Compound, Symmetry, Method, Result
orthorhombic Sr5Sn2P6, "Pbam, orthorhombic", r2SCAN+rVV10, energy above the ground-state hull 13 meV/atom; cohesive energy 3.96 eV per atom; crystal density 4.11 g cm⁻³; spin-orbit-corrected formation energy per atom -1.037 eV per atom
orthorhombic K5V3F14, "Cccm, orthorhombic", r2SCAN+U, average volume per atom 15.3 A^3/atom
rhombohedral La8Sn3Te4S, "R-3m, rhombohedral", r2SCAN+rVV10, 3p-projected local density of states at the Fermi level per eV per sulfur atom 0.034
Rb2Al2V2O9, P-1, r2SCAN meta-GGA, m_e* (2° from [100]) 2.8 m0; electron effective mass at 20° from the normal to the ab plane 36 m0
orthorhombic BaAc2NpN5, "Immm, orthorhombic", HSE06 hybrid DFT, calculated bandgap energy 1.39 eV
rhombohedral TmH2Br, "R-3m, rhombohedral", r2SCAN+rVV10, average volume per atom 14.8 A^3/atom
cubic Fr3MoF6, "Fm-3m, cubic", r2SCAN+U shifted to the HSE06 gap, static refractive index n(0) 1.60; clamped-ion dielectric permittivity ε(∞) 2.58; index of refraction at 589 nm 1.62; Abbe coefficient 56; optical absorption edge at 1 μm⁻¹ (direct transitions only) 5.10 eV; calculated absorption onset energy minus bandgap 2.03 eV
hexagonal Dy3CuGeSe7, "P63, hexagonal", r2SCAN meta-GGA, in-plane (ab) hole effective mass 0.67 m0; hole effective mass along the c axis 3.2 m0